Calculated properties

Formula & Case & Theory & Remark & Result \\
\hline
α-cristobalite SiO2(101) with 4.9 single silanols per nm² & reaction O-GaMe2* + H2O → O-GaMe(OH)* + CH4 (co-reactant's ligand exchange; following O-H* + GaMe3 → O-GaMe2* + CH4; the grafted Ga is bonded to one O and one OH of the surface), 1.63 nm² cell & ωB97M-V//r²SCAN+rVV10 with a CCSD(T) cluster correction & r2SCAN+rVV10 missed its lab check on barriers & surface reaction barrier from the adsorbed reactant, E$_{act}$ 1.47 eV; transition-state energy relative to the separated reactants 0.63 eV; reverse activation energy from the adsorbed products 1.33 eV \\
amorphous Al$_2$O$_3$ with 7.2 OH per 100 Å² of surface & reaction O-H* + SiMe3(NMe2) → O-SiMe3* + HNMe2 (SiMe3(NMe2) = (dimethylamino)trimethylsilane), 1.11 nm² surface unit cell & HSE06-D3(BJ)//r²SCAN+rVV10 & r2SCAN+rVV10 missed its lab check on barriers; a higher saddle may lie on the way; one patch of a glass that a learned potential made; the saddle may be that of another motion; the slab has a lower form & E$_{TS}$ − E$_{IS}$, with the adsorbed state as initial state (IS) 0.78 eV; transition-state energy relative to the separated reactants -0.37 eV \\
hydrogen-passivated silicon (001) surface with 2×1 periodicity & reaction H* + H* → H2(g) (recombinative desorption) at the two atoms of one dimer (Si-H and Ge-H), surface cell area 2.36 nm² & r²SCAN+rVV10 & this method missed its lab check on barriers; a higher saddle may lie on the way; other bonds change too; the surface rearranged as it relaxed & activation barrier 2.28 eV; reverse activation energy from the adsorbed products 0.49 eV \\
β-Si$_3$N$_4$(0001) surface terminated with 6.0 OH nm⁻² and 6.0 NH nm⁻² & reaction O-H* + MoF6 → O-MoF5* + HF, 1.50 nm² surface unit cell & HSE06-D3(BJ)//r²SCAN+rVV10 & r2SCAN+rVV10 missed its lab check on barriers; includes a surface proton's move; the slab has a lower form & E$_{TS}$ − E$_{IS}$, with the adsorbed state as initial state (IS) 1.13 eV \\
otherwise H-terminated Ge(001)-(2×1) & reaction Si2H6(g) → SiH3* + SiH3* (dissociative adsorption) at the two atoms of one dimer (bare Ge and bare Ge), surface cell area 2.56 nm² & r²SCAN+rVV10 & this method missed its lab check on barriers & surface reaction barrier from the adsorbed reactant, E$_{act}$ 0.34 eV; transition-state energy relative to the separated reactants -0.09 eV; reverse barrier 2.02 eV; overall reaction barrier, maximum energy rise from any state to a subsequent state 0.34 eV \\
chlorine-terminated Si(110) surface & reaction PH3(g) + Cl* → PH2* + HCl(g) (exchange with a surface group; the two bonds swap partners) at a surface Si atom, surface cell area 1.25 nm² & ωB97M-V//r²SCAN+rVV10 with a CCSD(T) cluster correction & not checked against measurements; includes the strain of a crowded layer & surface reaction barrier from the adsorbed reactant, E$_{act}$ 3.43 eV; transition-state energy relative to the separated reactants 3.23 eV; reverse activation energy from the adsorbed products 2.97 eV; overall kinetic barrier for reaction and desorption (largest cumulative climb between any state and a later one) 3.43 eV \\
amorphous TiO$_2$ with 4.1 OH per 100 Å² of surface & reaction OH* + EtOH → OEt* + H2O (EtOH = ethanol), 1.46 nm² surface unit cell & r²SCAN+rVV10 & this method missed its lab check on barriers; a lower path may exist; one patch of a glass that a learned potential made; the saddle may be that of another motion & E$_{TS}$ − E$_{IS}$, with the adsorbed state as initial state (IS) 0.64 eV; transition-state energy relative to the separated reactants -0.60 eV \\
stepped (0001) surface of 4H-SiC (bilayer step height), all other surface sites capped by H & reaction CH3* + H* → CH4(g) (recombinative desorption) at two neighbouring atoms of a step's edge (C-CH3 and C-H), surface cell area 2.62 nm² & HSE06-D3(BJ)//r²SCAN+rVV10 & r2SCAN+rVV10 missed its lab check on barriers; a higher saddle may lie on the way; a spin crossing wasn't calculated; the saddle covers only part of the step & activation barrier 3.78 eV \\
H-covered Ru(0001) (1 ML, fcc sites) & reaction HfCp(NMe2)3 → Hf(NMe2)3* + C5H5* (HfCp(NMe2)3 = (cyclopentadienyl)tris(dimethylamido)hafnium), 1.01 nm² surface unit cell & r²SCAN+rVV10 & this method missed its lab check on barriers; a lower, reacted state exists; crowded by its periodic images & E$_{TS}$ − E$_{IS}$, with the adsorbed state as initial state (IS) 1.89 eV \\
clean (10$\bar{1}$0)-oriented In$_{0.25}$Ga$_{0.75}$N surface & reaction NH3(g) → NH2* + H* (dissociative adsorption; NH2 goes to the Ga atom and H to the N atom) at two bonded surface atoms (bare Ga and bare N), surface cell area 1.39 nm² & r²SCAN+rVV10 & this method missed its lab check on barriers; one random arrangement of the alloy & surface reaction barrier from the adsorbed reactant, E$_{act}$ 0.86 eV; transition-state energy relative to the separated reactants -0.77 eV; reverse barrier 1.24 eV \\
amorphous HfO$_2$ with 6.7 OH per 100 Å² of surface & reaction O-H* + Ru(cymene)(chd) → O-Ru(chd)(cymene·H)* (Ru(cymene)(chd) = (1,3-cyclohexadiene)(p-cymene)ruthenium), 1.19 nm² surface unit cell & ωB97M-V//r²SCAN+rVV10 & r2SCAN+rVV10 missed its lab check on barriers; a lower path may exist; one patch of a glass that a learned potential made & E$_{TS}$ − E$_{IS}$, with the adsorbed state as initial state (IS) 2.22 eV; transition-state energy relative to the separated reactants 0.60 eV \\
clean (110) surface of molybdenum & reaction MoO2Br2 → MoO2Br2* (between the inhibitors) at a full inhibitor layer of bis(dimethylamino)dimethylsilane (bound by SiMe2(NMe2)2 → SiC6H17N2* + ½ H2; 2.0 per nm²), 1.54 nm² surface unit cell & r²SCAN+rVV10 & not checked against measurements; the adsorbed precursor is ionized, so this holds only at about one per cell; the inhibitors move aside, over an unknown barrier; the top may be a constrained point on the way into the layer & E$_{TS}$ − E$_{IS}$, with the adsorbed state as initial state (IS) 0.13 eV \\